optB88-vdW//rev-vdW-DF2 predicts that cleavage of adsorbed NO into coadsorbed N and O on an Mo(110) surface with a preexisting O coverage of 10.7 nm⁻² (1.12 nm² cell) (remark: the same calculation in rev-vdW-DF2 missed its lab check on clean surfaces' barriers; the layer has a lower arrangement that the search missed; the barrier may be too high, as the path starts above the reactants' lowest state; the layer rearranges into a higher form than its reference, and a lower one may exist; no saddle was found on the path; the clean surface's value is doubtful) has a highest energy along the proposed pathway minus the clean-surface value, both relative to the gas phase of 1.13 eV.